amorphous SiO2 with 4.1 OH per nm², reaction O-H* + MoOCl4 → O-MoOCl3* + HCl at a full inhibitor layer of butylphosphonic acid (bound by BuPO3H2 + OH* → PC4H10O3* + H2O; 3.4 per nm²), less one molecule per cell,, 1.45 nm² cell
functional: r²SCAN+rVV10
remark: one patch of a glass that a learned potential made; the slab has a lower form
Bader charge of the reacting O atom at the transition state: -1.40 e
Bader charge of the reacting H atom at the transition state: 0.50 e
Bader charge of the reacting Mo atom at the transition state: 2.48 e
Bader charge of the reacting Cl atom at the transition state: -0.53 e